Computed values

## CsBi3Ge2As6O24 in P-3, temperature: 300
HSE06 results
lattice thermal conductivity in its best direction at 300 K by the Boltzmann equation in HSE06: 6.18 W/(m K)
mean lattice thermal conductivity with one isotope of each element at 300 K by the Boltzmann equation in HSE06: 4.58 W/(m K)
share of the heat-carrying phonons' scattering that is by four-phonon collisions at 300 K by the Boltzmann equation in HSE06: 7.2 %
free path beyond which half of the heat is carried at 300 K by the Boltzmann equation in HSE06: 9.6 nm
lattice thermal conductivity along a at 300 K by the Boltzmann equation in HSE06: 6.18 W/(m K)
lattice thermal conductivity along b at 300 K by the Boltzmann equation in HSE06: 6.18 W/(m K)

## cubic Au<sub>3</sub>Sn<sub>2</sub>Si<sub>3</sub>P<sub>6</sub> in I-43m, (211)-oriented surface
r2SCAN results
remark: may be polar
surface energy: 0.77 J/m²

## MnCuAs in Pnma
r2SCAN results
shear modulus: 36 GPa
Young's modulus: 97 GPa

## Ge5S6 in C2/m
r²SCAN+D4 results
bulk modulus: 22 GPa

## InS in Pnnm
Boltzmann equation in r²SCAN results
share of the lattice thermal conductivity that is tunnelling between modes at 300 K by the Boltzmann equation in r2SCAN: 1.31 %
ratio of the best direction's lattice thermal conductivity to the worst's at 300 K by the Boltzmann equation in r2SCAN: 2.86
lattice thermal conductivity in its worst direction at 300 K by the Boltzmann equation in r2SCAN: 3.08 W/(m K)
mean width of the phonons, as a share of their frequency, at 300 K by the Boltzmann equation in r2SCAN: 1.69 %
mean lattice thermal conductivity at 300 K by the Boltzmann equation in r2SCAN: 6.12 W/(m K)

## ZnAs2Cl2 in R-3m
HSE06 results
computed least direct gap: 2.65 eV

## hexagonal calcium yttrium silicide CaYSi<sub>4</sub> in P6/mmm
PBEsol results
formation energy: -0.49 eV per atom

## rhombohedral CdAlSbTe in R3m
r²SCAN+rVV10 results
volume: 31.6 Å³ per atom

## monoclinic Sr<sub>3</sub>Ag<sub>8</sub>TiNb<sub>3</sub>O<sub>13</sub> in C2
r²SCAN+rVV10 results
volume: 14.4 Å³ per atom

## trigonal AuSi<sub>3</sub>C<sub>4</sub>As in P3m1
r2SCAN results
volume: 11.9 Å³ per atom

## orthorhombic molybdenum oxide MoO<sub>3</sub> in Pbcn
MPB, on r²SCAN with the gap of HSE06 results
shortest wavelength at which a waveguide's dispersion is anomalous: 782 nm

## orthorhombic lithium indium antimonide LiInSb<sub>4</sub> in Pnma, temperature: 600, bands: hse06, carriers: electrons, doping: 19
phonons at Γ and the response to a field (r²SCAN) results
static permittivity, as AMSET was given it: 17.5
polar phonon's effective energy: 19 meV